Computed values

a freestanding HfO2 membrane with (110) faces and 8 cation layers, derived from the polar oIII polymorph (Pca2_1) (top and bottom surfaces each with 3 adsorbed HF per 36 Å² cell, polar direction c) was studied in one-shot HSE06 on r²SCAN+rVV10 orbitals and geometries (remark: not checked against measurements; sensitive to the arrangement of H), where its change in ionisation energy from the bare film (from the bulk band edge, mean of both faces) equals 1.66 eV.
Within one-shot HSE06 on r²SCAN+rVV10 orbitals and geometries, a freestanding ZrO2 membrane with (111) faces and 5 cation layers, derived from the polar oIII polymorph (Pca2_1) (polar axis along c, under +1.5% biaxial strain, 1 OH⁻ adsorbed on the positive surface and 1 H⁺ on the negative surface per 47 Å² cell) (remark: not checked against measurements; sensitive to the arrangement of H) is found to have a change in ionisation energy from the bare film (from the bulk band edge, mean of both faces) of -0.62 eV.
Within one-shot HSE06 on r²SCAN+rVV10 orbitals and geometries, an unsupported 8-cation-layer Hf0.5Zr0.5O2 (-101) slab cleaved from the monoclinic P21/c phase (hafnium and zirconium occupying alternate planes, 3 NH3 added to each face of the 35 Å² cell) (remark: not checked against measurements; some molecules are loosely bound and turn easily; sensitive to the arrangement of H) is found to have a change in ionisation energy from the bare film (from the bulk band edge, mean of both faces) of -1.84 eV.